Calculated properties

With PET-OMAD-S (machine-learned potential), we obtain for Ti4AlC2S in P-6m2 an incompressibility of 148 GPa. Calculations on tetragonal Ba5Sb2OTe in P4/mmm, #123 with HSE06 yield an incompressibility of 34 GPa.